{"compound": "an isolated pair of neutral N and Rb atoms", "system": "lowest electronic state found, head-on collision, by centre-of-mass energy", "method": "scalar-relativistic PBE0", "remark": "not checked against measurements", "distance of closest approach at 1 eV [Å]": 1.826, "distance of closest approach at 3 eV [Å]": 1.559, "distance of closest approach at 10 eV [Å]": 1.286, "distance of closest approach at 30 eV [Å]": 1.068, "distance of closest approach at 100 eV [Å]": 0.838, "distance of closest approach at 300 eV [Å]": 0.620}
{"compound": "free pair of neutral iron and tin atoms", "system": "energies in the center-of-mass system, collision at zero impact parameter, lowest state found", "method": "scalar-relativistic MP2", "remark": "not checked against measurements; less sure, as one determinant describes the pair poorly", "distance of closest approach at 1 eV [Å]": 1.991, "distance of closest approach at 3 eV [Å]": 1.843, "distance of closest approach at 10 eV [Å]": 1.622, "distance of closest approach at 100 eV [Å]": 1.104, "distance of closest approach at 300 eV [Å]": 0.853}
{"compound": "free pair of neutral cobalt and yttrium atoms", "system": "energies in the center-of-mass system, collision at zero impact parameter, lowest state found", "method": "scalar-relativistic CCSD(T)", "remark": "not checked against measurements; less sure, as one determinant describes the pair poorly", "distance of closest approach at 1 eV [Å]": 1.596, "distance of closest approach at 3 eV [Å]": 1.528, "distance of closest approach at 10 eV [Å]": 1.392, "distance of closest approach at 30 eV [Å]": 1.219}
{"compound": "free pair of neutral vanadium and antimony atoms", "system": "energies in the center-of-mass system, collision at zero impact parameter, lowest state found", "method": "scalar-relativistic LDA", "remark": "not checked against measurements", "distance of closest approach at 1 eV [Å]": 1.855, "distance of closest approach at 3 eV [Å]": 1.779, "distance of closest approach at 10 eV [Å]": 1.611, "distance of closest approach at 30 eV [Å]": 1.390, "distance of closest approach at 100 eV [Å]": 1.116, "distance of closest approach at 300 eV [Å]": 0.850}
{"compound": "an isolated pair of neutral He and Mo atoms", "system": "lowest electronic state found, head-on collision, by centre-of-mass energy", "method": "scalar-relativistic r²SCAN", "remark": "not checked against measurements", "distance of closest approach at 1000 eV [Å]": 0.2626, "distance of closest approach at 3000 eV [Å]": 0.1477}
{"compound": "an isolated pair of neutral Co and Re atoms", "system": "lowest electronic state found, head-on collision, by centre-of-mass energy", "method": "scalar-relativistic ωB97M-V", "remark": "not checked against measurements; lacks spin-orbit coupling, which matters here", "distance of closest approach at 1 eV [Å]": 1.877, "distance of closest approach at 3 eV [Å]": 1.733, "distance of closest approach at 10 eV [Å]": 1.488, "distance of closest approach at 30 eV [Å]": 1.281, "distance of closest approach at 100 eV [Å]": 1.055}
{"compound": "free pair of neutral selenium and osmium atoms", "system": "energies in the center-of-mass system, collision at zero impact parameter, lowest state found", "method": "scalar-relativistic CCSD(T)", "remark": "not checked against measurements; lacks spin-orbit coupling, which matters here", "distance of closest approach at 1 eV [Å]": 1.772, "distance of closest approach at 3 eV [Å]": 1.708, "distance of closest approach at 10 eV [Å]": 1.574, "distance of closest approach at 30 eV [Å]": 1.392, "distance of closest approach at 100 eV [Å]": 1.152}
{"compound": "free pair of neutral argon and silver atoms", "system": "energies in the center-of-mass system, collision at zero impact parameter, lowest state found", "method": "scalar-relativistic ωB97M-V", "remark": "not checked against measurements", "distance of closest approach at 1 eV [Å]": 2.230, "distance of closest approach at 3 eV [Å]": 1.931, "distance of closest approach at 10 eV [Å]": 1.624, "distance of closest approach at 30 eV [Å]": 1.348, "distance of closest approach at 100 eV [Å]": 1.047, "distance of closest approach at 300 eV [Å]": 0.810}
{"compound": "free pair of neutral sodium and iron atoms", "system": "energies in the center-of-mass system, collision at zero impact parameter, lowest state found", "method": "scalar-relativistic PBE0", "remark": "not checked against measurements", "distance of closest approach at 1 eV [Å]": 1.914, "distance of closest approach at 3 eV [Å]": 1.677, "distance of closest approach at 10 eV [Å]": 1.382, "distance of closest approach at 30 eV [Å]": 1.121, "distance of closest approach at 100 eV [Å]": 0.855, "distance of closest approach at 300 eV [Å]": 0.614}
{"compound": "free pair of neutral nickel and palladium atoms", "system": "energies in the center-of-mass system, collision at zero impact parameter, lowest state found", "method": "scalar-relativistic PBE0", "remark": "not checked against measurements", "distance of closest approach at 1 eV [Å]": 1.775, "distance of closest approach at 3 eV [Å]": 1.679, "distance of closest approach at 10 eV [Å]": 1.507, "distance of closest approach at 30 eV [Å]": 1.298, "distance of closest approach at 100 eV [Å]": 1.048, "distance of closest approach at 300 eV [Å]": 0.820}
{"compound": "an isolated pair of neutral F and Tc atoms", "system": "lowest electronic state found, head-on collision, by centre-of-mass energy", "method": "scalar-relativistic MP2", "remark": "not checked against measurements", "distance of closest approach at 1000 eV [Å]": 0.4581}
{"compound": "an isolated pair of neutral B and Pb atoms", "system": "lowest electronic state found, head-on collision, by centre-of-mass energy", "method": "scalar-relativistic r²SCAN", "remark": "not checked against measurements; lacks spin-orbit coupling, which matters here", "distance of closest approach at 1 eV [Å]": 1.661, "distance of closest approach at 3 eV [Å]": 1.563, "distance of closest approach at 10 eV [Å]": 1.375, "distance of closest approach at 30 eV [Å]": 1.144, "distance of closest approach at 100 eV [Å]": 0.874}